When GaAs (P63/mmc) is calculated with DFT-PBEsol, the K0 is 80 GPa. Measurements on GaAs (F-43m) find a bulk modulus of 75.4 GPa (single crystal, 298 K, from single-crystal elastic constants).
We ran PET-OMat-S (machine-learned potential) on V2Nb2CN3 (Pmm2) and found that its K0 is 318 GPa.